According to r2SCAN on HSE06 geometries, a Sb dopant on a La site in hexagonal lanthanum(III) oxide [P-3m1] (charge +1, spin 1/2, about C3v symmetry, nucleus: La with 7 O at 2.34 to 2.66 Å, 3.65 Å from the atom with the most spin, mean of 3 alike) (remark: this charge is never the stable one; the isotropic part lacks core polarization) has a ¹³⁹La isotropic hyperfine coupling constant of 8.77 MHz and an anisotropic ¹³⁹La hyperfine coupling constant b (A∥ = a + 2b) of 0.91 MHz.